Computed values

rhombohedral lithium tantalate in R3c, interstitial Cl (Cl_i) diffusion, singly positive
functional: HSE
migration barrier (in all three dimensions): 0.96 eV

Mg5(BO3)3F in Pnma, V_O, crystallographic site 8d, x/a = 0.01, y/b = 0.14, z/c = 0.81
functional: r²SCAN with HSE06 band edges
remark: further charges may be stable
unpaired electrons (charge +2): 0.00
unpaired electrons (charge 0): 0.00
unpaired electrons (charge -1): 1

silver chromium thiophosphate (AgCrP2S6) in P2/c, (0 1 0) surface plane, top layer Ag, then 2 S, from the bulk band edges
functional: HSE
electron affinity: 3.99 eV

4H-silicon carbide, Sr_Si, crystallographic site 2a located at 0, 0, 0
functional: DD-RSH-CAM
transition level above valence band (+2/+1): 0.55 eV
transition level below conduction band (+2/+1): 2.81 eV
transition level above valence band (+1/0): 1.01 eV
transition level below conduction band (+1/0): 2.35 eV
transition level above valence band (0/-1): 1.41 eV
transition level below conduction band (0/-1): 1.95 eV